Calculated properties

Cd5 Hg2 In1 S12 Zn4 in No. 156 (mid pair) was studied in vdW-DF2, where its calculated gap between filled and empty levels equals 0.000 eV.